First-principles data

C2 Cu1 Ge1 Mo4 (P-6m2, #187) / HSE06 / lowest q = 0 optical phonon frequency ν_opt (minus sign if imaginary): 78.30 1/cm
Sc4S2TeSeCl4 (Cm) / PET-OMat-S+D3(BJ) (machine-learned potential) / lowest q = 0 optical phonon frequency ν_opt (minus sign if imaginary): 25.90 1/cm